Computed values

At the PET-OMat-S (machine-learned potential) level, ReWCr10 in P-1 shows a vt (polycrystal) of 3.443 km/s and a Debye temperature from elastic wave velocities of 494.5 K.